1. Cs3K3Pd2PtC6 (space group Cm): r2SCAN meta-GGA shear modulus 14 GPa, Young's modulus 37 GPa
2. Ca2Mo3O8 (space group P6_3mc): HSE06 hybrid DFT calculated band gap 2.78 eV
3. Heusler Ru2TiSn (space group Fm-3m): r²SCAN+rVV10 energy of formation -0.67 eV/atom
4. Ba3Nb5O14N (space group Pc): r²SCANh electronic permittivity 4.96, lowest optical vibration at Γ 33 cm⁻¹, highest vibration at Γ, with the longitudinal shift 1010 cm⁻¹
5. CrRu5B12 (space group P-62m), spin-orbit: if heavy: linear response in r²SCAN electron-phonon coupling λ 0.21
6. Mg4Pd5Sn4 (space group P-43m): GGA-PBEsol density 7.31 g/cm³, states at Fermi level 0.41 per eV per atom
7. Hf2TiO6 (space group C2/c): r2SCAN meta-GGA net moment 0.00 μB/atom
8. Al5Pb2Te2 (space group P4/m): r²SCAN, for the best-conducting or the mean polarisation (remark: above a zero of ε1 at 1.33 eV that is too damped to count) energy of the lowest plasmon for the best-conducting or the mean polarisation 14.81 eV